| compound | symmetry | functional | result |
|---|---|---|---|
| CoRh3 | Pm-3m | DFT (PBEsol) | phonon-limited resistivity at 300 K 10 μΩ cm |
| cubic spinel Ge3N4 | - | DFT (r2SCAN) | mean phonon frequency (Ge) 269 cm-1; mean phonon frequency (N) 609 cm-1 |